Simulation summary

| Crystal | Symmetry | System | Theory | Result |
|---|---|---|---|---|
| ThCu2Si2 | I4/mmm | (100) surface, 8.2 Å film | r2SCAN meta-GGA | workfunction 4.06 eV |
| AsGa4P3 | P-43m | - | DFT (PBEsol) | atomic volume 20.7 Å^3/atom |
| IrO4Ti | Cmmm | (0 1 0) slab, 9.7 Å thick | revPBE | DOS within ~0.2 eV of EF 0.477 states/eV per atom |
| CsCl-type AlRu | - | (1 1 0) slab, 8.5 Å thick | DFT (PBEsol) | workfunction 4.79 eV |